Relaxed structures from a DFT study of Ti substituting for Si at the Σ3 (112)[1-10] symmetric tilt grain boundary in fluorite CoSi2

They can include metastable forms and reference structures, such as a clean host or a free molecule. Learned potentials proposed many of the starting structures, and made any amorphous part.

A periodic cell (Co66Si131Ti), relaxed in r2SCAN with the first 27 atoms held:
198
Lattice="11.276 0 0 0 9.2068 0 0 0 24.1439" pbc="T T T"
Si 0.94 2.665 0.966
Si 4.698 2.665 0.966
Si 8.457 2.665 0.966
Co 0.94 4.941 1.145
Co 4.698 4.941 1.145
Co 8.457 4.941 1.145
Si 0.94 7.253 1.174
Si 4.698 7.253 1.174
Si 8.457 7.253 1.174
Si 0.94 2.049 22.768
Si 4.698 2.049 22.768
Si 8.457 2.049 22.768
Si 0.94 6.707 22.861
Si 4.698 6.707 22.861
Si 8.457 6.707 22.861
Co 0.94 4.336 22.952
Co 4.698 4.336 22.952
Co 8.457 4.336 22.952
Si 2.819 5.311 23.992
Si 6.578 5.311 23.992
Si 10.336 5.311 23.992
Co 2.819 7.699 24.004
Co 6.578 7.699 24.004
Co 10.336 7.699 24.004
Si 2.819 0.884 24.141
Si 6.578 0.884 24.141
Si 10.336 0.884 24.141
Co 2.818 1.852 1.997
Co 6.578 1.851 1.997
Co 10.337 1.852 1.997
Si 2.818 8.723 2.093
Si 6.577 8.722 2.091
Si 10.336 8.722 2.093
Si 2.82 4.176 2.203
Si 6.578 4.175 2.201
Si 10.336 4.176 2.203
Si 0.939 1.127 3.178
Si 4.698 1.13 3.182
Si 8.457 1.13 3.182
Co 0.939 8.05 3.247
Co 4.698 8.054 3.244
Co 8.455 8.053 3.245
Si 0.939 5.717 3.267
Si 4.697 5.719 3.264
Si 8.457 5.718 3.264
Si 2.818 2.623 4.246
Si 6.577 2.627 4.243
Si 10.335 2.623 4.246
Co 2.819 4.939 4.341
Co 6.578 4.941 4.333
Co 10.336 4.938 4.341
Si 2.821 7.251 4.347
Si 6.577 7.251 4.345
Si 10.333 7.251 4.347
Co 0.94 1.866 5.338
Co 4.7 1.882 5.339
Co 8.456 1.881 5.34
Si 0.94 4.169 5.397
Si 4.703 4.185 5.411
Si 8.453 4.184 5.411
Si 0.939 8.769 5.42
Si 4.698 8.781 5.415
Si 8.456 8.781 5.415
Si 2.822 1.107 6.424
Si 6.577 1.109 6.428
Si 10.333 1.106 6.424
Si 2.819 5.713 6.508
Si 6.576 5.718 6.493
Si 10.333 5.713 6.509
Co 2.825 8.013 6.52
Co 6.577 8.014 6.518
Co 10.33 8.013 6.52
Si 0.936 2.648 7.509
Si 4.7 2.658 7.509
Si 8.448 2.658 7.51
Co 0.939 4.947 7.593
Co 4.711 4.963 7.592
Co 8.441 4.962 7.592
Si 0.939 7.262 7.617
Si 4.699 7.252 7.62
Si 8.454 7.252 7.621
Co 2.826 1.872 8.586
Co 6.575 1.883 8.591
Co 10.322 1.872 8.586
Si 2.85 4.16 8.656
Si 6.576 4.17 8.667
Si 10.303 4.16 8.655
Si 2.818 8.774 8.66
Si 6.575 8.778 8.651
Si 10.331 8.773 8.661
Si 0.937 1.143 9.599
Si 4.701 1.108 9.614
Si 8.449 1.107 9.614
Ti 0.937 5.616 9.819
Si 4.711 5.63 9.761
Si 8.438 5.629 9.762
Co 4.712 8.047 9.856
Co 8.436 8.046 9.856
Co 0.936 8.073 9.883
Si 6.574 7.141 10.715
Si 2.854 7.174 10.733
Si 10.295 7.174 10.733
Si 2.84 2.479 10.77
Si 6.575 2.481 10.763
Si 10.309 2.479 10.771
Co 2.88 4.841 10.906
Co 6.573 4.848 10.898
Co 10.27 4.841 10.905
Co 4.714 1.448 11.91
Co 8.437 1.449 11.91
Co 0.938 1.456 11.884
Si 0.938 3.834 11.957
Si 4.724 3.807 11.996
Si 8.428 3.809 11.993
Si 0.936 8.276 12.098
Si 4.69 8.287 12.095
Si 8.459 8.287 12.095
Si 2.829 6.529 13.073
Si 6.574 6.525 13.058
Si 10.319 6.53 13.073
Si 2.818 1.944 13.223
Si 10.333 1.944 13.223
Si 6.575 1.958 13.239
Co 2.824 4.26 13.238
Co 10.329 4.261 13.237
Co 6.577 4.271 13.263
Co 0.937 7.341 14.092
Co 4.703 7.347 14.105
Co 8.446 7.347 14.105
Si 0.937 0.477 14.165
Si 4.699 0.477 14.167
Si 8.451 0.477 14.166
Si 0.939 5.014 14.289
Si 4.694 5.023 14.305
Si 8.459 5.023 14.305
Co 2.817 1.152 15.309
Co 6.575 1.156 15.319
Co 10.333 1.151 15.309
Si 2.818 8.072 15.276
Si 6.576 8.077 15.285
Si 10.334 8.072 15.276
Si 2.818 3.481 15.353
Si 6.576 3.482 15.367
Si 10.334 3.481 15.352
Si 0.938 6.572 16.339
Si 4.697 6.574 16.346
Si 8.454 6.574 16.346
Si 0.937 1.947 16.416
Si 4.694 1.949 16.421
Si 8.457 1.949 16.421
Co 0.938 4.258 16.429
Co 4.694 4.258 16.439
Co 8.458 4.259 16.439
Co 2.817 7.323 17.435
Co 6.577 7.322 17.443
Co 10.336 7.323 17.435
Si 2.816 0.421 17.484
Si 6.577 0.42 17.49
Si 10.336 0.421 17.484
Si 2.815 5.021 17.502
Si 6.577 5.021 17.506
Si 10.338 5.021 17.503
Si 0.939 8.092 18.52
Si 4.696 8.091 18.522
Si 8.458 8.091 18.522
Co 0.938 1.186 18.589
Co 4.695 1.184 18.591
Co 8.457 1.185 18.592
Si 0.939 3.485 18.588
Si 4.696 3.483 18.594
Si 8.457 3.484 18.594
Si 2.818 6.548 19.608
Si 6.577 6.546 19.612
Si 10.336 6.548 19.608
Si 6.577 1.949 19.682
Si 2.817 1.95 19.682
Si 10.336 1.95 19.682
Co 2.817 4.242 19.68
Co 6.577 4.24 19.682
Co 10.337 4.242 19.68
Si 0.94 0.425 20.728
Si 4.698 0.424 20.73
Si 8.458 0.424 20.73
Si 0.939 5.031 20.741
Si 4.697 5.03 20.741
Si 8.457 5.03 20.741
Co 0.941 7.324 20.69
Co 4.699 7.323 20.69
Co 8.458 7.323 20.69
Si 2.821 8.099 21.718
Si 6.58 8.098 21.718
Si 10.339 8.099 21.718
Si 2.819 3.568 21.839
Si 6.578 3.568 21.84
Si 10.337 3.568 21.839
Co 2.819 1.171 21.911
Co 6.578 1.17 21.911
Co 10.337 1.171 21.911

A periodic cell (Co66Si131Ti), relaxed in r2SCAN with the first 27 atoms held:
198
Lattice="11.276 0 0 0 9.2068 0 0 0 24.1439" pbc="T T T"
Si 0.94 2.665 0.966
Si 4.698 2.665 0.966
Si 8.457 2.665 0.966
Co 0.94 4.941 1.145
Co 4.698 4.941 1.145
Co 8.457 4.941 1.145
Si 0.94 7.253 1.174
Si 4.698 7.253 1.174
Si 8.457 7.253 1.174
Si 0.94 2.049 22.768
Si 4.698 2.049 22.768
Si 8.457 2.049 22.768
Si 0.94 6.707 22.861
Si 4.698 6.707 22.861
Si 8.457 6.707 22.861
Co 0.94 4.336 22.952
Co 4.698 4.336 22.952
Co 8.457 4.336 22.952
Si 2.819 5.311 23.992
Si 6.578 5.311 23.992
Si 10.336 5.311 23.992
Co 2.819 7.699 24.004
Co 6.578 7.699 24.004
Co 10.336 7.699 24.004
Si 2.819 0.884 24.141
Si 6.578 0.884 24.141
Si 10.336 0.884 24.141
Co 2.819 1.851 1.996
Co 6.579 1.85 1.996
Co 10.335 1.85 1.996
Si 2.818 8.723 2.093
Si 6.577 8.722 2.093
Si 10.334 8.722 2.093
Si 2.819 4.176 2.204
Si 6.577 4.175 2.203
Si 10.338 4.176 2.203
Si 0.939 1.13 3.182
Si 4.698 1.129 3.182
Si 8.456 1.131 3.19
Co 0.939 8.05 3.246
Co 4.696 8.05 3.246
Co 8.455 8.052 3.249
Si 0.937 5.715 3.264
Si 4.699 5.715 3.264
Si 8.456 5.72 3.262
Si 2.818 2.627 4.245
Si 6.58 2.626 4.242
Si 10.332 2.626 4.242
Co 2.818 4.941 4.338
Co 6.582 4.942 4.34
Co 10.33 4.943 4.34
Si 2.817 7.252 4.347
Si 6.572 7.255 4.347
Si 10.338 7.255 4.347
Co 0.934 1.883 5.334
Co 4.703 1.883 5.334
Co 8.456 1.886 5.35
Si 0.939 4.189 5.422
Si 4.698 4.189 5.422
Si 8.456 4.184 5.423
Si 0.935 8.786 5.414
Si 4.701 8.785 5.414
Si 8.456 8.789 5.415
Si 2.818 1.122 6.428
Si 6.577 1.119 6.44
Si 10.334 1.119 6.44
Si 2.817 5.723 6.494
Si 6.599 5.729 6.493
Si 10.31 5.729 6.493
Co 2.818 8.029 6.514
Co 6.58 8.026 6.52
Co 10.332 8.026 6.52
Si 0.918 2.637 7.514
Si 4.714 2.637 7.515
Si 8.454 2.651 7.529
Co 0.904 4.972 7.595
Co 4.729 4.972 7.596
Co 8.455 4.96 7.607
Si 0.935 7.258 7.611
Si 4.699 7.258 7.61
Si 8.455 7.255 7.617
Co 2.816 1.825 8.61
Co 6.586 1.87 8.617
Co 10.323 1.87 8.616
Ti 2.817 4.158 8.698
Si 6.581 4.165 8.677
Si 10.329 4.165 8.676
Si 2.816 8.732 8.669
Si 6.579 8.771 8.664
Si 10.329 8.771 8.664
Si 0.931 1.105 9.644
Si 4.702 1.105 9.644
Si 8.455 1.098 9.65
Si 0.903 5.646 9.792
Si 4.729 5.647 9.792
Si 8.454 5.627 9.773
Co 0.928 8.032 9.859
Co 4.703 8.031 9.858
Co 8.454 8.024 9.852
Si 6.578 7.149 10.716
Si 10.329 7.149 10.716
Si 2.816 7.156 10.71
Si 2.817 2.457 10.811
Si 6.577 2.495 10.787
Si 10.332 2.495 10.787
Co 2.816 4.892 10.94
Co 6.591 4.859 10.9
Co 10.316 4.858 10.9
Co 0.93 1.499 11.935
Co 4.705 1.501 11.936
Co 8.456 1.49 11.938
Si 0.936 3.888 11.943
Si 4.697 3.889 11.942
Si 8.454 3.864 11.957
Si 0.939 8.317 12.086
Si 4.693 8.318 12.085
Si 8.454 8.315 12.084
Si 2.815 6.54 13.056
Si 6.574 6.546 13.057
Si 10.332 6.546 13.057
Co 6.574 4.275 13.242
Co 10.337 4.275 13.242
Si 2.816 1.957 13.254
Si 6.581 1.964 13.253
Si 10.329 1.964 13.253
Co 2.818 4.262 13.259
Co 0.936 7.359 14.09
Co 4.695 7.359 14.09
Co 8.453 7.358 14.09
Si 0.934 0.488 14.172
Si 4.699 0.489 14.173
Si 8.454 0.486 14.174
Si 0.939 5.033 14.302
Si 4.696 5.033 14.302
Si 8.455 5.034 14.297
Co 2.816 1.154 15.325
Co 6.576 1.16 15.326
Co 10.332 1.16 15.326
Si 2.816 8.078 15.277
Si 6.574 8.082 15.276
Si 10.334 8.082 15.276
Si 2.817 3.487 15.366
Si 6.575 3.493 15.358
Si 10.335 3.493 15.357
Si 0.936 6.584 16.338
Si 4.697 6.584 16.338
Si 8.455 6.585 16.338
Si 0.937 1.958 16.427
Si 4.696 1.957 16.427
Si 8.455 1.96 16.427
Co 0.937 4.269 16.438
Co 4.697 4.269 16.438
Co 8.455 4.27 16.432
Co 2.817 7.327 17.435
Co 6.576 7.329 17.435
Co 10.334 7.329 17.435
Si 2.818 0.424 17.495
Si 6.576 0.426 17.494
Si 10.335 0.426 17.494
Si 2.817 5.027 17.505
Si 6.577 5.028 17.505
Si 10.333 5.028 17.505
Si 0.938 8.096 18.522
Si 4.697 8.097 18.522
Si 8.455 8.097 18.522
Co 0.938 1.19 18.596
Co 4.696 1.19 18.596
Co 8.455 1.191 18.596
Si 0.938 3.489 18.594
Si 4.698 3.489 18.593
Si 8.456 3.491 18.591
Si 2.819 6.552 19.609
Si 6.578 6.553 19.609
Si 10.336 6.553 19.609
Si 2.817 1.954 19.685
Si 6.576 1.955 19.684
Si 10.335 1.955 19.685
Co 2.818 4.246 19.682
Co 6.577 4.247 19.681
Co 10.335 4.247 19.681
Si 0.94 0.427 20.731
Si 4.699 0.427 20.731
Si 8.458 0.427 20.732
Si 0.939 5.034 20.742
Si 4.698 5.034 20.742
Si 8.456 5.034 20.742
Co 0.941 7.326 20.69
Co 4.7 7.326 20.69
Co 8.458 7.327 20.69
Si 2.821 8.1 21.719
Si 6.579 8.1 21.72
Si 10.338 8.1 21.719
Si 2.819 3.57 21.839
Si 6.578 3.57 21.839
Si 10.337 3.57 21.839
Co 2.819 1.172 21.911
Co 6.578 1.173 21.912
Co 10.337 1.173 21.912

A periodic cell (Co66Si131Ti), relaxed in r2SCAN with the first 27 atoms held:
198
Lattice="11.276 0 0 0 9.2068 0 0 0 24.1439" pbc="T T T"
Si 0.94 2.665 0.966
Si 4.698 2.665 0.966
Si 8.457 2.665 0.966
Co 0.94 4.941 1.145
Co 4.698 4.941 1.145
Co 8.457 4.941 1.145
Si 0.94 7.253 1.174
Si 4.698 7.253 1.174
Si 8.457 7.253 1.174
Si 0.94 2.049 22.768
Si 4.698 2.049 22.768
Si 8.457 2.049 22.768
Si 0.94 6.707 22.861
Si 4.698 6.707 22.861
Si 8.457 6.707 22.861
Co 0.94 4.336 22.952
Co 4.698 4.336 22.952
Co 8.457 4.336 22.952
Si 2.819 5.311 23.992
Si 6.578 5.311 23.992
Si 10.336 5.311 23.992
Co 2.819 7.699 24.004
Co 6.578 7.699 24.004
Co 10.336 7.699 24.004
Si 2.819 0.884 24.141
Si 6.578 0.884 24.141
Si 10.336 0.884 24.141
Co 2.819 1.849 1.996
Co 6.577 1.85 1.995
Co 10.336 1.849 1.996
Si 2.818 8.72 2.093
Si 6.577 8.72 2.093
Si 10.336 8.72 2.093
Si 2.819 4.174 2.205
Si 6.578 4.175 2.203
Si 10.337 4.174 2.205
Si 0.939 1.126 3.18
Si 4.699 1.125 3.179
Si 8.455 1.125 3.179
Co 0.939 8.049 3.245
Co 4.696 8.048 3.246
Co 8.457 8.048 3.246
Si 0.939 5.712 3.268
Si 4.697 5.712 3.266
Si 8.458 5.712 3.266
Si 2.82 2.618 4.244
Si 6.577 2.618 4.242
Si 10.335 2.619 4.244
Co 2.818 4.932 4.344
Co 6.578 4.934 4.341
Co 10.337 4.932 4.344
Si 2.816 7.242 4.348
Si 6.576 7.246 4.345
Si 10.336 7.242 4.347
Co 0.94 1.87 5.338
Co 4.702 1.868 5.336
Co 8.454 1.868 5.336
Si 0.939 4.177 5.422
Si 4.699 4.173 5.412
Si 8.457 4.173 5.412
Si 0.94 8.767 5.42
Si 4.696 8.767 5.419
Si 8.459 8.768 5.419
Si 2.821 1.093 6.415
Si 6.577 1.102 6.433
Si 10.334 1.093 6.415
Si 2.817 5.699 6.508
Si 6.577 5.708 6.5
Si 10.335 5.699 6.508
Co 2.814 7.996 6.522
Co 6.577 8.005 6.518
Co 10.341 7.996 6.522
Si 0.937 2.644 7.512
Si 4.703 2.643 7.506
Si 8.446 2.644 7.507
Co 0.938 4.95 7.612
Co 4.706 4.95 7.594
Co 8.448 4.95 7.595
Si 0.939 7.239 7.635
Si 4.696 7.243 7.609
Si 8.458 7.243 7.609
Co 2.829 1.853 8.567
Co 6.575 1.876 8.607
Co 10.321 1.853 8.566
Si 6.575 8.77 8.649
Si 2.823 4.152 8.652
Si 6.577 4.163 8.674
Si 10.33 4.151 8.652
Si 2.819 8.757 8.657
Si 10.33 8.756 8.657
Si 0.937 1.114 9.582
Si 4.696 1.095 9.623
Si 8.454 1.095 9.622
Si 0.936 5.584 9.804
Si 4.722 5.635 9.751
Si 8.426 5.635 9.752
Co 4.7 8.03 9.844
Co 8.448 8.031 9.844
Co 0.936 8.047 9.883
Si 2.857 2.464 10.74
Si 10.293 2.464 10.739
Si 2.827 7.123 10.703
Si 10.322 7.122 10.704
Si 6.574 7.151 10.704
Si 6.575 2.494 10.78
Co 2.882 4.834 10.853
Co 10.265 4.832 10.852
Co 6.574 4.864 10.902
Co 0.938 1.407 11.859
Co 4.721 1.473 11.912
Co 8.432 1.473 11.911
Ti 0.937 3.814 12.018
Si 4.671 3.848 11.966
Si 8.479 3.847 11.966
Si 0.936 8.249 12.107
Si 4.689 8.308 12.075
Si 8.459 8.308 12.075
Si 6.573 6.549 13.044
Si 2.806 6.544 13.059
Si 10.338 6.544 13.061
Si 2.807 1.997 13.197
Si 6.576 1.959 13.24
Si 10.345 1.998 13.197
Co 6.576 4.268 13.218
Co 2.861 4.31 13.305
Co 10.29 4.311 13.305
Si 0.937 0.501 14.143
Co 0.935 7.376 14.124
Co 4.699 7.373 14.088
Co 8.447 7.374 14.089
Si 4.691 0.501 14.153
Si 8.458 0.502 14.153
Si 0.938 5.051 14.346
Si 4.747 5.064 14.309
Si 8.404 5.066 14.308
Co 2.813 1.177 15.296
Co 6.575 1.166 15.317
Co 10.337 1.178 15.296
Si 6.576 3.494 15.349
Si 2.823 8.096 15.279
Si 6.574 8.095 15.276
Si 10.326 8.097 15.279
Si 2.812 3.493 15.387
Si 10.339 3.493 15.387
Si 4.696 6.598 16.343
Si 8.454 6.599 16.343
Si 0.938 1.964 16.417
Si 4.696 1.964 16.418
Si 8.455 1.964 16.418
Co 4.703 4.279 16.433
Co 8.449 4.279 16.433
Si 0.937 6.593 16.353
Co 0.938 4.274 16.468
Co 2.819 7.337 17.437
Co 6.575 7.339 17.437
Co 10.332 7.337 17.438
Si 2.818 0.435 17.476
Si 6.576 0.435 17.488
Si 10.334 0.435 17.476
Si 2.826 5.035 17.514
Si 6.576 5.038 17.508
Si 10.327 5.036 17.514
Si 0.938 8.104 18.522
Si 4.697 8.106 18.524
Si 8.455 8.107 18.524
Co 0.937 1.195 18.587
Co 4.694 1.199 18.588
Co 8.457 1.2 18.589
Si 0.939 3.493 18.608
Si 4.697 3.497 18.591
Si 8.456 3.498 18.591
Si 2.819 6.557 19.61
Si 6.577 6.56 19.61
Si 10.335 6.558 19.61
Si 2.816 1.957 19.682
Si 6.576 1.959 19.679
Si 10.336 1.958 19.683
Co 2.822 4.25 19.687
Co 6.577 4.253 19.678
Co 10.332 4.251 19.687
Si 0.94 0.43 20.726
Si 4.699 0.432 20.727
Si 8.457 0.432 20.727
Si 0.939 5.036 20.744
Si 4.699 5.038 20.745
Si 8.454 5.038 20.745
Co 0.941 7.329 20.69
Co 4.699 7.331 20.691
Co 8.458 7.331 20.691
Si 2.82 8.103 21.72
Si 6.579 8.105 21.72
Si 10.338 8.103 21.72
Si 2.82 3.571 21.841
Si 6.578 3.572 21.837
Si 10.336 3.571 21.841
Co 2.819 1.174 21.909
Co 6.578 1.177 21.908
Co 10.337 1.174 21.91

A periodic cell (Co66Si131Ti), relaxed in r2SCAN with the first 27 atoms held:
198
Lattice="11.276 0 0 0 9.2068 0 0 0 24.1439" pbc="T T T"
Si 0.94 2.665 0.966
Si 4.698 2.665 0.966
Si 8.457 2.665 0.966
Co 0.94 4.941 1.145
Co 4.698 4.941 1.145
Co 8.457 4.941 1.145
Si 0.94 7.253 1.174
Si 4.698 7.253 1.174
Si 8.457 7.253 1.174
Si 0.94 2.049 22.768
Si 4.698 2.049 22.768
Si 8.457 2.049 22.768
Si 0.94 6.707 22.861
Si 4.698 6.707 22.861
Si 8.457 6.707 22.861
Co 0.94 4.336 22.952
Co 4.698 4.336 22.952
Co 8.457 4.336 22.952
Si 2.819 5.311 23.992
Si 6.578 5.311 23.992
Si 10.336 5.311 23.992
Co 2.819 7.699 24.004
Co 6.578 7.699 24.004
Co 10.336 7.699 24.004
Si 2.819 0.884 24.141
Si 6.578 0.884 24.141
Si 10.336 0.884 24.141
Co 2.818 1.852 2.002
Co 6.577 1.853 2.003
Co 10.337 1.852 2.001
Si 2.819 8.724 2.089
Si 6.577 8.725 2.087
Si 10.335 8.725 2.089
Si 2.82 4.176 2.207
Si 6.578 4.177 2.206
Si 10.336 4.176 2.206
Si 0.939 1.134 3.197
Si 4.696 1.136 3.196
Si 8.457 1.137 3.196
Co 0.938 8.054 3.242
Co 4.699 8.056 3.24
Co 8.454 8.057 3.24
Si 0.939 5.716 3.261
Si 4.699 5.718 3.263
Si 8.456 5.718 3.263
Si 2.817 2.626 4.254
Si 6.578 2.628 4.256
Si 10.338 2.626 4.254
Co 2.82 4.941 4.34
Co 6.577 4.943 4.342
Co 10.335 4.941 4.34
Si 2.82 7.25 4.328
Si 6.576 7.255 4.338
Si 10.332 7.25 4.328
Co 0.94 1.885 5.364
Co 4.695 1.889 5.361
Co 8.46 1.89 5.361
Si 0.939 4.178 5.408
Si 4.699 4.187 5.417
Si 8.456 4.188 5.418
Si 0.941 8.792 5.407
Si 4.708 8.795 5.402
Si 8.45 8.795 5.403
Si 6.577 1.123 6.449
Si 2.818 1.125 6.466
Si 10.337 1.125 6.466
Si 2.824 5.721 6.498
Si 6.578 5.725 6.501
Si 10.332 5.721 6.498
Co 2.834 8.027 6.482
Co 6.579 8.025 6.502
Co 10.323 8.027 6.483
Si 4.685 2.658 7.542
Si 8.466 2.658 7.542
Si 0.94 7.239 7.511
Si 0.938 2.64 7.555
Co 0.94 4.944 7.575
Co 4.702 4.965 7.591
Co 8.454 4.966 7.592
Si 4.7 7.261 7.589
Si 8.456 7.262 7.591
Co 6.575 1.892 8.621
Si 2.823 8.792 8.623
Si 6.576 8.792 8.639
Si 10.329 8.793 8.623
Co 2.807 1.885 8.661
Co 10.346 1.886 8.661
Si 2.824 4.182 8.652
Si 6.578 4.183 8.664
Si 10.332 4.182 8.652
Si 4.696 1.115 9.664
Si 8.456 1.117 9.662
Si 0.938 5.664 9.714
Si 4.718 5.669 9.741
Si 8.434 5.67 9.742
Co 0.937 7.991 9.684
Si 0.938 1.091 9.794
Co 4.707 8.043 9.812
Co 8.444 8.046 9.814
Si 2.809 7.187 10.663
Si 6.575 7.18 10.695
Si 10.342 7.188 10.663
Si 2.83 2.536 10.833
Si 6.576 2.522 10.793
Si 10.322 2.537 10.832
Co 2.867 4.907 10.843
Co 10.284 4.907 10.843
Co 6.576 4.891 10.877
Si 0.938 4.133 11.741
Si 4.697 3.909 11.925
Si 8.456 3.907 11.928
Co 4.726 1.511 11.953
Co 8.426 1.509 11.951
Si 4.668 8.352 12.049
Ti 0.941 8.513 11.976
Co 0.936 1.81 12.091
Si 8.482 8.349 12.05
Si 2.768 6.543 13.016
Si 10.383 6.543 13.016
Si 6.575 6.558 13.027
Co 2.728 4.197 13.179
Co 10.428 4.197 13.181
Co 6.577 4.287 13.214
Si 2.884 1.898 13.286
Si 10.265 1.899 13.286
Si 6.577 1.966 13.265
Co 4.678 7.34 14.048
Co 8.473 7.339 14.048
Co 0.938 7.38 14.142
Si 4.711 0.46 14.185
Si 8.441 0.459 14.186
Si 8.503 5.02 14.25
Si 0.937 0.504 14.281
Si 4.651 5.02 14.25
Si 0.94 5.061 14.315
Si 6.576 8.063 15.243
Co 6.576 1.153 15.331
Si 2.816 3.483 15.344
Si 6.576 3.502 15.332
Si 10.336 3.482 15.345
Si 2.828 8.071 15.282
Si 10.325 8.072 15.282
Co 2.85 1.153 15.373
Co 10.3 1.153 15.373
Si 4.699 6.58 16.311
Si 8.454 6.581 16.311
Si 0.938 1.943 16.436
Si 4.714 1.964 16.443
Si 8.438 1.964 16.443
Co 0.939 4.249 16.43
Co 4.692 4.274 16.401
Co 8.46 4.274 16.4
Si 0.939 6.574 16.36
Co 2.832 7.318 17.444
Co 6.577 7.329 17.412
Co 10.323 7.319 17.444
Si 2.827 0.416 17.523
Si 6.577 0.425 17.5
Si 10.327 0.417 17.524
Si 2.819 5.02 17.495
Si 6.576 5.025 17.483
Si 10.334 5.02 17.495
Si 0.939 8.087 18.52
Si 4.707 8.097 18.522
Si 8.448 8.098 18.521
Co 0.939 1.181 18.604
Co 4.706 1.195 18.609
Co 8.448 1.196 18.609
Si 0.939 3.482 18.595
Si 4.698 3.498 18.573
Si 8.457 3.499 18.573
Si 2.822 6.547 19.614
Si 10.334 6.548 19.613
Si 6.578 6.555 19.595
Si 2.821 1.953 19.687
Si 6.577 1.961 19.693
Si 10.333 1.954 19.688
Co 2.818 4.245 19.676
Co 10.336 4.245 19.676
Co 6.577 4.251 19.669
Si 0.941 0.423 20.738
Si 4.7 0.425 20.737
Si 8.456 0.425 20.737
Si 0.94 5.031 20.741
Si 4.7 5.032 20.737
Si 8.455 5.032 20.738
Co 0.941 7.322 20.688
Co 4.703 7.325 20.689
Co 8.455 7.324 20.689
Si 2.823 8.098 21.719
Si 6.58 8.099 21.72
Si 10.338 8.098 21.718
Si 2.821 3.57 21.837
Si 6.578 3.572 21.833
Si 10.336 3.57 21.837
Co 2.819 1.171 21.913
Co 6.578 1.173 21.915
Co 10.337 1.171 21.913
